First-principles data

Y6Ga6Se2S [C2/m] / PET-MAD-S 1.6 (machine-learned potential) / bulk modulus 73 GPa